With r²SCAN on HSE06 geometries, we obtain for a complex of substitutional Au and substitutional In in diamond cubic elemental silicon (charge -1, spin 1/2, about Cs symmetry, nucleus: Si with 3 Si at 2.32 to 2.36 Å and 1 Au at 2.38 Å, with the most spin, mean of 2 alike) (remark: the isotropic part lacks core polarization) an A_iso(²⁹Si) of -94.4 MHz and an axial spin-dipolar term b of the ²⁹Si A-tensor (A∥ = a_iso + 2b) of -21.2 MHz.
With PBEsol, we obtain for a B monomer on W(211) (remark: the same calculation in r2SCAN+rVV10 missed its lab check on barriers; the saddle lies beneath the surface) an activation energy for adatom hopping in the second easiest direction of 1.563 eV.